Calculated properties

wurtzite zinc(II) oxide, technetium-for-zinc substitution, charge +2, spin 1/2, about Cs symmetry, nucleus: O with 3 Zn at 2.02 Å and 1 Tc at 2.09 Å, 2.09 Å from the atom with the most spin
functional: HSE06 hybrid DFT
remark: the ground state is unsure
quadrupolar coupling constant χ of oxygen-17: -2.13 MHz
electric field gradient asymmetry parameter: 0.62
Voronoi spin population of the atom: 0.031 electrons
integrated p spin density inside the atomic PAW sphere: 0.016 electrons

theta-aluminium oxide (C2/m, monoclinic), magnesium-for-aluminum substitution, charge +1, spin 1, on the Al site with 6 O at a mean 1.93 Å, about Cs symmetry, nucleus: O with 3 Al at 1.76 to 1.90 Å, 2.95 Å from the atom with the most spin, mean of 2 alike
functional: r2SCAN on HSE06 geometries
quadrupolar coupling constant χ of oxygen-17: 1.90 MHz
Voronoi spin population of the atom: 0.057 electrons

anatase TiO2 (I41/amd), Al on Ti's site next to F on O's site, charge +1, spin 1/2, about C1 symmetry, nucleus: O with 1 Al at 1.94 Å and 2 Ti at 2.07 to 2.28 Å, with the most spin
functional: r2SCAN on HSE06 geometries
remark: a lower, rearranged state exists
quadrupolar coupling constant χ of oxygen-17: -13.5 MHz
Voronoi spin population of the atom: 0.829 electrons

HfZrO4 (Pc), Ta on Hf's site next to Y on Zr's site, polar orthorhombic phase, Hf and Zr in alternate (001) planes, charge +1, spin 1/2, about C1 symmetry, nucleus: O with 2 Hf at 2.05 to 2.28 Å and 1 Zr at 2.17 Å, 2.39 Å from the atom with the most spin
functional: r2SCAN on HSE06 geometries
remark: a lower, rearranged state exists
quadrupolar coupling constant χ of oxygen-17: -4.20 MHz
Voronoi spin population of the atom: 0.272 electrons

zircon-type hafnium orthosilicate, manganese-for-hafnium substitution, charge +2, spin 5/2, about Cs symmetry, nucleus: O with 1 Si at 1.72 Å and 1 Mn at 2.07 Å, 2.07 Å from the atom with the most spin
functional: DD-PBE0 on HSE06 geometries
remark: the sign means little, as η is near 1
quadrupolar coupling constant χ of oxygen-17: 3.87 MHz

monoclinic HfO2 (P21/c), F on O's site next to Si on Hf's site, charge 0, spin 1/2, on the O site with 3 Hf at a mean 2.08 Å, about C1 symmetry, nucleus: O with 3 Hf at 2.08 to 2.18 Å, 2.44 Å from the atom with the most spin
functional: r2SCAN on HSE06 geometries
quadrupolar coupling constant χ of oxygen-17: 0.52 MHz
Voronoi spin population of the atom: 0.059 electrons

monoclinic ZrO2 (P21/c), Cl on O's site next to Si on Zr's site, charge 0, spin 1/2, on the O site with 3 Zr at a mean 2.09 Å, about C1 symmetry, nucleus: O with 4 Zr at 2.14 to 2.30 Å, 3.83 Å from the atom with the most spin
functional: r2SCAN on HSE06 geometries
remark: this charge is never the stable one
quadrupolar coupling constant χ of oxygen-17: -0.56 MHz
Voronoi spin population of the atom: 0.030 electrons

beta-gallia, complex formed by a calcium-for-gallium substitution and an oxygen-site vacancy, charge 0, spin 1/2, on the O site with 3 Ga at a mean 1.91 Å and the Ga site with 6 O at a mean 2.00 Å, about C1 symmetry, nucleus: O with 3 Ga at 1.86 to 1.92 Å, 3.5 Å from the atom with the most spin
functional: r2SCAN on HSE06 geometries
remark: this charge is never the stable one
quadrupolar coupling constant χ of oxygen-17: 6.92 MHz
Voronoi spin population of the atom: 0.020 electrons